First-principles data

| Compound | System | Theory | Remark | Result |
|---|---|---|---|---|
| reaction of H3PO4 with Ge(OH)–OGeOH (model compound for GeO) that cleaves the Ge–O linkage in aqueous solution | 3 additional explicit water molecules, 1 M etchant, associative mechanism | r2SCAN-D4/SMD//B3LYP-D4 | this method missed its lab check; no saddle was found, so a constrained structure stands in for it | free energy of the Ge–O bond-forming transition state TS1 relative to the isolated reactants at 25 °C 7.0 kJ/mol; Gibbs energy of the third transition state relative to the separated reactants (Ge-O forms and Ge-O breaks, 25 °C) -6.8 kJ/mol |
| Si | indium–nickel defect pair (In_Si–Ni_i), charge state 0, total spin 1/2, point group approx. Cs | HSE06 | - | summed spin population Σρ(In) 0.10 electrons; summed spin population Σρ(Ni) 0.42 electrons; summed spin population Σρ(Si) 0.48 electrons |